First-principles data

According to SCAN+rVV10, Hf3TiSe6Te2 (No. 10) has a N(E) within ~0.4 eV of EF of 0.277 states/eV per atom.